DD-r²SCAN run on wurtzite gallium nitride (P63mc), Ru_{i}, lowest formation energy configuration for each q (remark: not checked against measurements) finished: relaxation volume (charge +2, Fermi level at the valence band top) = 13.2 Å³, relaxation volume (charge +2, Fermi level at the conduction band bottom) = 25.3 Å³, slope of the formation energy with tensile biaxial strain in the (001) plane (charge +2, Fermi level at the valence band top) = -400 meV/%, slope of the formation energy with tensile strain under uniaxial stress along [100] (charge +2, Fermi level at the valence band top) = -135 meV/%
DD-r²SCAN run on wurtzite aluminum nitride (P63mc), Al_{i}, lowest formation energy configuration for each q (remark: not checked against measurements) finished: relaxation volume (charge 0) = 19.1 Å³, slope of the formation energy with tensile biaxial strain in the (001) plane (charge 0) = -69 meV/%, slope of the formation energy with tensile strain under uniaxial stress along [100] (charge 0, minimum over orientations) = -62 meV/%, slope of the formation energy with tensile strain under uniaxial stress along [100] (charge 0, maximum over orientations) = -6 meV/%
DD-r²SCAN run on sapphire (alumina), N_{O}-Cu_{i} associate, lowest formation energy configuration for each q (remark: not checked against measurements) finished: relaxation volume (charge +1, Fermi level at the valence band top) = 11.7 Å³, relaxation volume (charge +1, Fermi level at the conduction band bottom) = 19.8 Å³
DD-r²SCAN run on diamond-cubic germanium, Br_{i}, most stable configuration on the diffusion path (remark: the same calculation in r2SCAN missed its lab check) finished: relaxation volume (charge +1, Fermi level at the valence band top) = 32.6 Å³, relaxation volume (charge +1, Fermi level at the conduction band bottom) = 40.3 Å³
DD-r²SCAN run on InGaZnO4 (IGZO) (P2/m), Zn_{In}, cation-ordered phase, lowest-total-energy configuration at each defect charge (remark: not checked against measurements) finished: relaxation volume (charge -1, Fermi level at the valence band top) = -4.7 Å³, relaxation volume (charge -1, Fermi level at the conduction band bottom) = -8.4 Å³, slope of the formation energy with tensile biaxial strain in the (001) plane (charge -1, Fermi level at the valence band top) = 42 meV/%, slope of the formation energy with tensile strain under uniaxial stress along [100] (charge -1, Fermi level at the valence band top) = 30 meV/%
r2SCAN meta-GGA run on Al2Ti (Cmmm), Al_{Ti}, in the setting with a < b finished: relaxation volume (96-site supercell) = 0.8 Å³, Bader charge of the antisite Al atom = 0.05 e
r2SCAN meta-GGA run on ferroelectric orthorhombic hafnium oxide, Sn_{i}, most stable configuration on the diffusion path (remark: depends on the cell's size; not checked against measurements) finished: relaxation volume (charge +4, Fermi level at the valence band top) = 30.6 Å³, relaxation volume (charge +4, Fermi level at the conduction band bottom) = 37.7 Å³
r2SCAN meta-GGA run on 4H-silicon carbide (P63mc), B_{Si}-F_{C} associate, lowest formation energy configuration for each q (remark: not checked against measurements) finished: relaxation volume (charge 0) = -1.1 Å³, slope of the formation energy with tensile biaxial strain in the (001) plane (charge 0) = 119 meV/%, slope of the formation energy with tensile strain under uniaxial stress along [100] (charge 0, minimum over orientations) = -30 meV/%, slope of the formation energy with tensile strain under uniaxial stress along [100] (charge 0, maximum over orientations) = 203 meV/%
r2SCAN meta-GGA run on tetragonal Ru2Al3 (I4/mmm), Cl dopant on an Al site, the 2a Al site finished: relaxation volume (245-site supercell) = 5.8 Å³, distance from the defect atom to the nearest Ru atom = 2.32 Å, displacement of the Cl defect atom from the center of its site = 0.61 Å, Bader charge of the Cl defect atom = -0.58 e
DD-r²SCAN run on β-silicon nitride, Ge_{Si}-V_{Si} associate, lowest formation energy configuration for each q (remark: not checked against measurements) finished: relaxation volume (charge -1, Fermi level at the valence band top) = 2.2 Å³, relaxation volume (charge -1, Fermi level at the conduction band bottom) = 0.0 Å³
r2SCAN meta-GGA run on baddeleyite (zirconia), Si_{Zr}-O_{i} associate, lowest formation energy configuration for each q (remark: not checked against measurements) finished: relaxation volume (charge 0) = 0.2 Å³, slope of the formation energy with tensile biaxial strain in the (001) plane (charge 0) = 39 meV/%, slope of the formation energy with tensile strain under uniaxial stress along [100] (charge 0) = -16 meV/%
HSE06 hybrid DFT run on C (Fd-3m), As on C's site next to a vacancy of C, in its lowest form at each charge finished: relaxation volume (charge +1, Fermi level at the valence band top) = 5.2 Å³, relaxation volume (charge +1, Fermi level at the conduction band bottom) = 6.1 Å³, slope of the formation energy with tensile biaxial strain in the (001) plane (charge +1, Fermi level at the valence band top) = -271 meV/%, slope of the formation energy with tensile strain under uniaxial stress along [110] (charge +1, Fermi level at the valence band top, minimum over orientations) = -286 meV/%, slope of the formation energy with tensile strain under uniaxial stress along [110] (charge +1, Fermi level at the valence band top, maximum over orientations) = 18 meV/%